When the band of the Si-O stretch of OH bonded to Si (mixed with the bend of OH bonded to Si; motion of the slab's own bonds; 8 modes per cell) at the reacting site before the step O-H* + HfI4 → O-HfI3* + HI on alpha-cristobalite SiO2 (101) surface carrying 4.9 × 10¹⁴ single silanols/cm² (slab model with a cell area of 1.6 nm²) is calculated with r²SCAN+rVV10 (remark: such values missed their lab check in r2SCAN+rVV10), the harmonic wavenumber of the band's lowest mode is 890 cm-1, the harmonic wavenumber of the band's highest mode is 957 cm-1, the harmonic wavenumber (as seen by a field normal to the surface) is 926 cm-1 and the harmonic wavenumber (as seen by a field parallel to the surface) is 914 cm-1. When the band of the Si-H stretch of SiH bonded to three Si (2 modes per cell) at the reacting site before the step O-H* + O-MoO2Cl* → (O)2MoO2* + HCl (earlier: MoO2Cl2 binds at O-H and loses Cl as HCl) on Si(100)-(2×1) with coadsorbed OH and H (one pair per dimer, all OH along one edge of the dimer row) (slab model with a cell area of 1.2 nm²) is calculated with r²SCAN+rVV10, the harmonic wavenumber of the band's lowest mode is 2153 cm-1 and the harmonic wavenumber of the band's highest mode is 2162 cm-1. When the band of the Si-N stretch of NH2 bonded to Si (3 modes per cell) at the reacting site before the step N-H* + Ru(EtCp)(dmpd) → N-Ru(EtCp)* + Hdmpd (dmpd = 2,4-dimethylpentadienyl) on NH2/NH-terminated β-Si3N4(0001) (6.0 NH2 nm⁻², 6.0 NH nm⁻²) (slab model with a cell area of 1.5 nm²) is calculated with r²SCAN+rVV10 (remark: such values missed their lab check in r2SCAN+rVV10), the harmonic wavenumber of the band's lowest mode is 833 cm-1, the harmonic wavenumber of the band's highest mode is 847 cm-1, the harmonic wavenumber (as seen by a field normal to the surface) is 847 cm-1 and the harmonic wavenumber (as seen by a field parallel to the surface) is 834 cm-1. We ran r²SCAN+rVV10 on the band of the symmetric N-C stretch of CH3 bonded to N (4 modes per cell) at the reacting site after the step Ti(NMe2)4 → Ti(NMe2)3* + NMe2* on bare Ru(0001) (1.0 nm² cell) (remark: such values missed their lab check in r2SCAN+rVV10; the product may have lower forms) and found that its harmonic wavenumber of the band's lowest mode is 919 cm-1 and its harmonic wavenumber of the band's highest mode is 950 cm-1. When the band of the antisymmetric C-H stretch of CH3 bonded to Si (2 modes per cell) at the reacting site after the step SiH3CH3(g) → SiH2CH3* + H* (at the two atoms of one dimer (bare Si and bare Si)) on clean Si0.25Ge0.75(001)-2×1 slab (slab model with a cell area of 2.5 nm²) is calculated with r²SCAN+rVV10 (remark: the product may have lower forms), the harmonic wavenumber of the band's lowest mode is 3096 cm-1 and the harmonic wavenumber of the band's highest mode is 3105 cm-1. We ran r²SCAN+rVV10 on the band of the bend of OH bonded to two Al (the 2nd highest in wavenumber of 4 such; 2 modes per cell) at the reacting site after the step O-H* + MoF6 → O-MoF5* + HF on hydroxylated α-Al2O3(0001) surface with 15.3 bridging OH groups per nm² (slab model with a cell area of 1.4 nm²) (remark: such values missed their lab check in r2SCAN+rVV10; the product may have lower forms) and found that its harmonic wavenumber of the band's lowest mode is 853 cm-1 and its harmonic wavenumber of the band's highest mode is 867 cm-1. We ran r²SCAN+rVV10 on the band of the C-H stretch of CH3 bonded to Si (2 modes per cell) at the reacting site after the step SiMe3Cl → SiMe3* + Cl* on clean TiN(100) slab (slab model with a cell area of 1.2 nm²) (remark: such values missed their lab check in r2SCAN+rVV10; the product may have lower forms) and found that its harmonic wavenumber of the band's lowest mode is 3035 cm-1 and its harmonic wavenumber of the band's highest mode is 3041 cm-1. We ran r²SCAN+rVV10 on the band of the symmetric Ge-H stretch of GeH3 bonded to Si (2 modes per cell) at the reacting site after the step Ge2H6(g) → GeH3* + GeH3* (at the two atoms of one dimer (bare Si and bare Si)) on otherwise H-saturated 2×1 Si0.5Ge0.5(001) surface (slab model with a cell area of 2.5 nm²) (remark: the product may have lower forms) and found that its harmonic wavenumber of the band's lowest mode is 2115 cm-1 and its harmonic wavenumber of the band's highest mode is 2120 cm-1.